- Y2Co2IrRh (C2/m, monoclinic): DFT-PBEsol (remark: not the ground state) formation energy -0.51 eV per atom
- MgTmSn (I4/mmm, tetragonal): DFT-PBEsol formation energy -0.52 eV per atom